Computed values

Crystal & Space group & Theory & Net magnetic moment [μB per atom] \\
\hline
Ga5Ge2 & Pbca, No. 61 & r²SCAN & 0.00 \\
La2N3Sc & Pnma, No. 62 & r²SCAN & 0.00 \\
B7BrCu3O13 & F-43c, No. 219 & r²SCAN & 0.00 \\
NbO2TlY & Cm, No. 8 & r²SCAN & 0.00 \\